Simulation summary

ωB97X-D3(BJ) run on gaseous WCl3Br⁺, doublet, cation of: bromotrichlorotungsten finished: net atomic charge of tungsten in the Hirshfeld scheme = 0.62 e, Hirshfeld charge q(Cl) per atom = 0.08 e, net atomic charge of bromine in the Hirshfeld scheme = 0.15 e, Hirshfeld spin density on W = 0.71, Hirshfeld spin on each Cl = 0.07, Hirshfeld spin density on Br = 0.08
r²SCAN + Landauer transport run on B20 CoSi(001) / about 10 Å of melt-quenched TiN / B20 CoSi(001) junction, arithmetic mean of 3 small samples, bottom-up order, close-packed directions of the two crystals parallel (remark: this method missed its lab check on sharp joins of pure metals; a learned potential made the glass; the film is partly ordered; sensitive to the cell, as the crystal has few channels) finished: resistance-area product = 89.2 fΩ m²